Computed values

HfZr3O8 (P1) by LDA → computed VBM–CBM gap 3.79 eV
Co6VGe (#123) by r2SCAN (remark: doubtful) → computed VBM–CBM gap 0.00 eV
ordered Zr3Co2Si1.5Ge1.5 (#38) by HSE06 → computed VBM–CBM gap 0.00 eV
Se (#166), at 8 GPa by vdW-DF3-opt1 → computed VBM–CBM gap 0.00 eV [experiment: Se (P3121) at ambient pressure: band gap = 1.8 eV (298 K)]
In2AlMnCa (#123) by optB86b-vdW+U (remark: not the ground state; doubtful) → computed VBM–CBM gap 0.00 eV
Sn2TiWTe8 (#12) by HSE06 → computed VBM–CBM gap 0.00 eV
Ni4LaSi (#65) by v2-sregTM → computed VBM–CBM gap 0.00 eV
PbSi7C2 (#8) by LAK → computed VBM–CBM gap 0.00 eV